Computed values

Task: estimate the DFT-r2SCAN result for V2IrC (No. 194).
Answer: formation energy from the elements -0.62 eV/atom

Q: What does DFT-HSE06 give for SmIO5 (No. 15)?
A: The formation energy from the elements is -1.42 eV/atom.

Q: What does DFT-r2SCAN give for Hf2(CN2)N2 (P-3m1)?
A: The formation energy from the elements is -1.29 eV/atom.

Task: estimate the DFT-HSE06 result for ZnSiO3 (zinc metasilicate) (No. 67).
Answer: formation energy from the elements -2.37 eV/atom
When ZnSiO3 (phase not stated) is measured, the formation enthalpy is -1260 kJ/mol (298 K).

Q: What does DFT-r2SCAN give for KV2I6 (No. 162)?
A: The formation energy from the elements is -0.97 eV/atom.

Task: estimate the HSEsol result for K2CuNbSe4 (No. 70).
Answer: formation energy from the elements -1.06 eV/atom

Q: What does DFT-r2SCAN give for antifluorite magnesium germanide (No. 225)?
A: The formation energy from the elements is -0.35 eV/atom.
As measured, it has a formation enthalpy of -115.2 kJ/mol, or -0.398 eV/atom (cubic, 298 K).

Q: What does DFT-r2SCAN give for AuGaO2 (No. 194)?
A: The formation energy from the elements is -1.33 eV/atom.

Q: What does r²SCAN+rVV10 give for MgIn2O4 (Imma)?
A: The formation energy from the elements is -2.20 eV/atom.

Task: estimate the DFT-r2SCAN result for Sc3PbC (No. 221).
Answer: formation energy from the elements -0.81 eV/atom

Task: estimate the r²SCAN+rVV10 result for La3SbO (No. 221).
Answer: formation energy from the elements -1.80 eV/atom

Q: What does r²SCAN+rVV10 give for MgBe2P2 (No. 164)?
A: The formation energy from the elements is -0.58 eV/atom.

Q: What does DFT-r2SCAN give for MgInGaTe4 (No. 82)?
A: The formation energy from the elements is -0.61 eV/atom.

Q: What does HSE06+D3 give for brookite (titanium dioxide)?
A: The formation energy from the elements is -3.19 eV/atom.
In the lab, TiO2 (Pbca) shows a formation enthalpy of -941.8 kJ/mol (brookite, 298 K).

Task: estimate the r²SCANh result for KInBr4 (Pnna).
Answer: formation energy from the elements -1.40 eV/atom

Q: What does r²SCAN0 give for Au2O3 (Fdd2) (no spin)?
A: The formation energy from the elements is 0.01 eV/atom.
When Au2O3 (Fdd2) is measured, the formation enthalpy is -12.98 kJ/mol (298 K).